Simulation summary

At the r2SCAN level, HfTi2Mo3C6 (P63/mcm) shows a ΔHf of -0.6 eV atom⁻¹.
According to r²SCAN+rVV10, Rb₂STe (No. 160) has a shear modulus of 6 GPa and a Young's modulus of elasticity of 17 GPa.
According to r2SCAN, AsCl₂PSi₂ (No. 143) has a crystal density of 2.24 g/cm^3, a formation energy ΔEcp relative to the most competing phases of 43 meV per atom and an E_coh of 3.68 eV atom⁻¹.
According to r2SCAN, Hf3Pt2CuInSn2 (Imm2) has a bulk elastic modulus of 137 GPa.
According to r2SCAN, the (100) surface of Mn2FeRh3Sb2 (P-4m2) has a surface energy of 1.3 J/m^2.
According to BEEF-vdW, HgK₃Pd₈ (No. 160) has a crystal density of 7.51 g/cm^3 and a D(EF) of 0.90 per eV per atom.
According to r2SCAN, Ni₂S₂Tl (No. 139) has a maximum local magnetic moment of 0.57 Bohr magnetons, a magnetic polarization J of 0.00 T, an abs(P(EF)) of 0.00 % and an energy change from FM to the most stable non-FM ordering of -9 meV per magnetic atom.
At the r²SCAN+rVV10 level, InSb₂Tl (No. 122) shows a bulk elastic modulus of 42 GPa.
According to r2SCAN, Gd₂NaOs₅Si₅ (No. 129) (remark: the magnetic order is undecided) has a maximum local magnetic moment of 7.10 Bohr magnetons, a magnetic polarization J of 0.75 T, an abs(P(EF)) of 5 % and an energy change from FM to the most stable non-FM ordering of 0.0 meV per magnetic atom.
At the r²SCAN+U level, Mo₂O₄Si (No. 70) shows a crystal density of 5.47 g/cm^3 and a formation energy ΔEcp relative to the most competing phases of 201 meV per atom.
At the r2SCAN level, Pt₄Zr₃(32̄1̄2) surface (No. 148) shows an E_vac − EF of 4.1 eV.
According to r2SCAN, layered alpha-AlLiO₂(101̄7) surface has a surface energy of 1.2 J/m^2.
According to r²SCAN+rVV10, Ti2S3 (P63/mmc) has a bulk elastic modulus of 46 GPa.
At the r2SCAN level, B₆BaO₁₀ (No. 198) (remark: with most of the surface rearranged) shows a weighted surface energy of the Wulff shape of 0.61 J/m^2, a largest {hkl} Wulff area fraction of 88 %, a Wulff shape flatness of 1, an elongation ratio of the Wulff shape of 1, a sphericity Ψ of the equilibrium particle shape of 0.93 and an E_form (5 nm NP) of -2.624 eV atom⁻¹.
At the HSE06 level, LaMgO₄Y (No. 62) shows a theoretical minimum direct band gap of 3.79 eV and a theoretical band gap with SOC of 3.78 eV.
At the r²SCAN with independent particles and HSE06's gap, where absorption reaches 1 per μm level, orthorhombic F₃Y (gap: HSE06, wavelength: 589, thickness: 500) shows an E(α = 1 μm⁻¹) of 10.39 eV.